Calculated properties

| formula | space group | system | method | result |
|---|---|---|---|---|
| tetragonal HfMo5Ga2 intermetallic | No. 115 | using the HfCr5Ga2 cell parameters | DFT-r2SCAN | mean distance to the nearest neighbour 2.419 Å; mean distance from the Mo site to its first shell of neighbours 2.467 Å |
| Zn2SiO4-III | Pnma | +4.5% shear strain between [001] and [010] | DFT-HSE06 | mean distance to the nearest neighbour 1.725 Å; shortest distance from O to its first shell of neighbours 1.627 Å; longest distance from O to its first shell of neighbours 1.634 Å |